First-principles data

InZnSr (P-6m2) / r²SCAN / enthalpy of formation -0.43 eV atom⁻¹
Rb2AsF5 (Cmcm) / r2SCAN + SOC / valence-band spin-splitting energy 0.00 meV / spin-splitting parameter α of the valence band 0.00 eV Å / SOC-induced conduction-band spin splitting 0.00 meV / k-linear conduction-band spin-splitting coefficient 0.00 eV Å